DFT results

HSE06-D3(BJ)//r2SCAN+rVV10 run on clean InP(110) surface, neutral Si atom on P's site, 1.47 nm² cell (remark: r2SCAN+rVV10 missed its lab check; its electronic state is in doubt) finished: segregation energy, 6th atomic layer → first (top) atomic layer (negative = favourable) = -0.72 eV, subsurface segregation energy from layer 6 to layer 2, negative if favored = -0.25 eV, ΔE_seg from layer 6 to layer 3, negative when the atom prefers layer 3 = -0.17 eV, fourth-layer segregation energy, referenced to the sixth layer, negative if favourable = -0.05 eV